First-principles data

Hf4Fe3Pd in Pmmm was studied in r²SCAN, where its ω$_p$ equals 4.84 eV, its square root of the mean-square Fermi velocity equals 5.38 ×10⁵ m/s, its ρλ equals 12.1 ×10⁻¹⁶ Ω m², its smallest intraband plasma frequency equals 4.62 eV, its largest principal plasma frequency equals 4.95 eV and its ρλ along the most favorable axis equals 11.3 ×10⁻¹⁶ Ω m². Ba$_2$CdH$_6$O$_6$ in P2$_1$/c was studied in r²SCAN, where its calculated energy band gap equals 3.84 eV. AuGeLa$_3$ in P$\bar{1}$ was studied in r²SCAN, where its calculated energy band gap equals 0.00 eV. C$_{12}$H$_{18}$Cl$_4$N$_4$Zn in P$\bar{1}$ was studied in r2SCAN+rVV10, where its average net Bader charge per N atom equals -1.33 e, its average net Bader charge per H atom equals 0.21 e, its average net Bader charge per Zn atom equals 1.15 e, its average net Bader charge per C atom equals 0.26 e and its average net Bader charge per Cl atom equals -0.70 e. Within r²SCAN, AsGe$_2$Ni$_8$ in C2/m is found to have an enthalpy of formation of -0.17 eV atom⁻¹. Within r²SCAN, NaAsS2 in P21/c is found to have a m$_h$* along b of 1.6 m₀, a hole effective mass at 7° from the a* axis of 1.9 m₀ and a hole band mass in a direction inclined at 7° to [001] of 2.3 m₀. Within r²SCAN, GePt$_2$Sc$_2$Si$_3$ in Cm is found to have a single-crystal elastic constant C44 of 91.9 GPa, a single-crystal elastic constant C55 of 45.2 GPa, a single-crystal elastic constant C66 of 62.9 GPa, a single-crystal elastic constant C15 of 8.6 GPa, a single-crystal elastic constant C25 of -12.8 GPa and a single-crystal elastic constant C35 of -8.4 GPa. Within r²SCAN, Hf$_4$NiRh in I422 is found to have a density ρ of 13.1 g cm⁻³.